Simulation summary

Task: estimate the WC result for CoIrAl (F-43m, #216) (spins parallel).
Answer: magnetization M 0.7 Bohr magnetons per atom